Simulation summary

δ-ZnCl2 cut to expose its (100) plane, reaction Zn* + 2 Cl* + TMEDA(g) → Zn vacancy + ZnCl2(TMEDA)(g) (TMEDA = tetramethylethylenediamine) at a top Zn atom (originally bonded to 4 Cl), 1.82 nm² slab cell by r2SCAN+rVV10 (remark: not checked against measurements) -> overall ΔE per removed atom 0.60 eV
β-ZrF4(100) slab, reaction Zr* + 4 F* + 3 C2H6(g) → Zr vacancy + ZrF(C2H5)3(g) + 3 HF(g) at a top Zr atom (originally bonded to 6 F), 1.54 nm² slab cell by rev-vdW-DF2//r2SCAN+rVV10 (remark: r2SCAN+rVV10 missed its lab check on which materials etch) -> overall ΔE per removed atom 10.02 eV
fluorinated α-Al2O3(0001), with 10.2 F per nm², reaction Al* + 3 F* + 2 Si(CH3)3(OCH3)(g) → Al vacancy + AlF(OCH3)2(g) + 2 SiF(CH3)3(g) at a top Al atom (originally bonded to 3 F and 3 O), in a rebuilt form of the surface, 1.37 nm² cell by RPBE//r2SCAN+rVV10 (remark: r2SCAN+rVV10 missed its lab check on which materials etch; the starting site has a lower form; the surface has many rebuilt forms, and lower ones may exist) -> overall ΔE per removed atom 2.69 eV
Ga2O3 bulk (C2/m), etch reaction 1/2 Ga2O3(s) + 3 HCl(g) + PMe3(g) → GaCl3(PMe3)(g) + 1.5 H2O(g) by r2SCAN+rVV10 -> overall ΔE per removed atom -1.63 eV